DFT results

formula, space group, case, theory, remark, result
a-GaZnO (Ga:Zn = 1:5), -, "O atom (bonded to 2 Ga and 1 Zn; 3.01 Å from the defect) at an O vacancy holding one H (charge -1; as H on metal; the missing O was bonded to 2 Ga and 1 Zn; nearest metals Ga at 1.4 Å, Ga at 1.6 Å, Zn at 1.7 Å, Zn at 3.2 Å and Zn at 3.3 Å)", HSE06 on r2SCAN geometries, "such values missed their lab check; a learned potential made the glass; it may ionize in a larger cell; metals trap two of the electrons, and in HSE06 such forms are almost never as stable as charge +1", ¹⁷O NMR quadrupolar coupling parameter C_Q 5.26 MHz
α-Al2O3, R-3c, "C on Al's site next to Mg on Al's site, charge +2, spin 1, about C1 symmetry, nucleus: O with 3 Al at 1.86 to 2.06 Å, 2.75 Å from the atom with the most spin", HSE06, -, N_p↑ − N_p↓ in the atom's PAW sphere 0.618 electrons
monoclinic HfO2, -, "Si-Y pair (Si_Hf–Y_Hf), charge 0, spin 1/2, about C1 symmetry, nucleus: Y with 7 O at 2.14 to 2.77 Å, part of the defect, 4.58 Å from the atom with the most spin", r2SCAN on HSE06 geometries, "a lower, rearranged state exists; the isotropic part lacks core polarization", isotropic hyperfine constant a of yttrium-89 -3.31 MHz; A_dip(⁸⁹Y) (A∥ = A_iso + 2A_dip) -0.88 MHz
"a-InGaZnO4 (low density, 5.53 g/cc)", -, "O atom (bonded to 2 In and 1 Ga; 2.93 Å from the defect) at an O vacancy with one H 2.7 Å away (charge -1; as H on metal; the missing O was bonded to 2 In and 1 Zn; the metals nearest to the vacant site are Zn at 1.7 Å, In at 1.7 Å, In at 2.3 Å, Zn at 3.2 Å and In at 3.3 Å)", HSE06 on r2SCAN geometries, "such values missed their lab check; a learned potential made the glass; metals trap two of the electrons, and in HSE06 such forms are almost never as stable as charge +1", ¹⁷O NMR quadrupolar coupling parameter C_Q 4.39 MHz
hexagonal La2O3, -, "C replacing O, net spin 0 μB at charge +4 and 1 μB at charge +3, in a metastable form at charge +3", HSE06, it has rearranged away from the named sites; one charge is never the lowest (negative U); an unsure charge correction, trap level E_t − E_v (4+/3+) 3.45 eV; trap depth E_c − E_t (4+/3+) 1.79 eV
clean GaN(10-10) with one Mg atom substituted at the nearest same-type surface site not bonded to the reaction site, -, "reaction NH3(g) → NH2* + H* (dissociative adsorption; NH2 goes to the Ga atom and H to the N atom) at two bonded surface atoms (bare Ga and bare N), 1.32 nm² cell", RPBE//r2SCAN+rVV10, r2SCAN+rVV10 missed its lab check on barriers; the adsorbed state is at another site, activation energy from the adsorbed state 0.87 eV
W adatom on the Si/W-terminated (103) surface of C11b WSi2, -, ideal cut, PBEsol, the same calculation in r2SCAN missed its lab check on pure metals' adatoms; its lowest form is W on Si's site plus Si adatom; this ideal face wouldn't be stable in equilibrium, diffusion barrier E_m along [010] 0.48 eV; energy barrier for migration parallel to [010] from the lowest metastable minimum on the path 0.35 eV; E_TS − E(unreconstructed defect) for migration along [010] 0.08 eV
the reaction Ru(Me-amd)2(CO)2* + H* → Ru(Me-amd)(CO)2* + HMe-amd* on Ru(0001) precovered with 5.0 H per nm², -, "1.59 nm² cell, HMe-amd: N,N'-dimethylacetamidine, Me-amd: N,N'-dimethylacetamidinate", harmonic transition-state theory on optB88-vdW//rev-vdW-DF2, "the same calculation in rev-vdW-DF2 missed its lab check on clean surfaces' barriers; the barrier may be far too high, as the path may not begin at the reactant's lowest pose; the saddle has no imaginary mode on a rigid slab; the search may have missed a lower arrangement of the layer; the barrier may be too low, as DFT didn't follow the whole path; DFT didn't follow the whole path; may be too fast, as any rise to the separated fragments isn't counted", "common logarithm of the rate constant of the forward reaction in s⁻¹ per site, at 200 °C and unit coverages -2.5; common logarithm of the rate constant of the forward reaction in s⁻¹ per site, at 300 °C and unit coverages 0.5; common logarithm of the rate constant of the forward reaction in s⁻¹ per site, at 400 °C and unit coverages 2.6"
α-cristobalite SiO2(101) surface with 4.9 single silanol groups per nm², -, "band of the Si-O stretch of OH bonded to Si (mixed with the bend of OH bonded to Si; motion of the slab's own bonds; the lower in wavenumber of 2 such; 2 modes per cell) at the reacting site before the step O-SiMe3* + SiH2(NEt2)2 → O-SiH2(NEt2)* + SiMe3(NEt2) (earlier: SiMe3(NMe2) binds at O-H and loses NMe2 as HNMe2), 1.6 nm² cell", r2SCAN+rVV10, such values missed their lab check in r2SCAN+rVV10, ω_harm (lowest mode of the band) 892 cm^-1; harmonic wavenumber of the highest mode in the band 910 cm^-1; harmonic frequency (E ⊥ surface) 907 cm^-1; harmonic wavenumber ν̃ probed by an in-plane electric field 897 cm^-1
gas-phase dissociation LaCl3(NMe3)⁻ → LaCl2(NMe3) + Cl⁻, -, -, ωB97M-V//ωB97X-D3(BJ), not checked against measurements, fragmentation energy at 0 K 2.61 eV
wurtzite GaN, P63mc, "Cd on Ga's site next to P on N's site, charge 0, spin 1/2, about Cs symmetry, nucleus: Ga with 4 N at 1.93 to 1.95 Å, 4.91 Å from the atom with the most spin, mean of 2 alike", PBEsol on HSE06 geometries, the isotropic part lacks core polarization, "Fermi contact term for ⁶⁹Ga 11.8 MHz; b(⁶⁹Ga) (axial hf term, A∥ = a + 2b) 2.33 MHz"
(0001) face of beta-Si3N4 carrying 6.0 NH2 sites and 6.0 NH sites per nm², -, "gain peak (mostly the N-H stretch of weakly hydrogen-bonded NH bonded to two Si) in the infrared difference spectrum (after less before, reacting groups only, field normal to the surface, 20 cm-1 line width) of the step N-H* + N-Hf(NH2)3* → (N)2Hf(NH2)2* + NH3 (earlier: HfCl4 binds at N-H and loses Cl as HCl, then NH3 replaces the grafted group's Cl with NH2, releasing HCl (three times)), 1.5 nm² cell", r2SCAN+rVV10, not checked against measurements; the product may have lower forms, "integrated absorption intensity A gained per cell, as for one IR line of equal height 25 km/mol"
atomic Cl on the W(100) surface, -, "1.2 Cl atoms/nm², most stable site", RPBE on rescaled rev-vdW-DF2 geometries, the same calculation in rev-vdW-DF2 missed its lab check on pure metals, "binding energy of Cl with respect to gaseous HCl less half a H2 molecule, negative if exothermic -1.97 eV"
a-GaZnO (Ga:Zn = 5:1), -, "O atom (bonded to 3 Ga; 2.97 Å from the defect) at interstitial H (charge -1; as H on metal; nearest metals Ga at 1.5 Å, Zn at 2.2 Å, Ga at 2.7 Å, Ga at 3.0 Å and Ga at 3.3 Å)", r²SCAN, such values missed their lab check; a learned potential made the glass; usually not the lowest form at this charge; includes a lasting rearrangement of the glass, ¹⁷O NMR quadrupolar coupling parameter C_Q 4.06 MHz; quadrupole asymmetry parameter η 0.35
adsorbate-free Cu (111) facet, -, "C atom (bonded to H, O and 2 C) of intact adsorbed AlMe2(OiPr), coverage 0.67 per nm²", r2SCAN ΔSCF on r2SCAN+rVV10 geometries, "its lab check passed, but had no case like this", "C 1s BE (vs. E_F, one-point calibration to experiment) 286.14 eV"
amorphous InGaZnO_x (In/Ga/Zn molar ratio 1/2/1), -, "O atom (bonded to 2 Ga and 1 Zn; 2.96 Å from the defect) at an O vacancy (charge 0; the missing O was bonded to 1 In and 2 Zn; nearest metals Zn at 1.6 Å, In at 1.6 Å, Zn at 1.9 Å, Ga at 3.4 Å and Ga at 3.6 Å)", LAK on r2SCAN geometries, such values missed their lab check; a learned potential made the glass, ¹⁷O NMR quadrupolar coupling parameter C_Q 5.29 MHz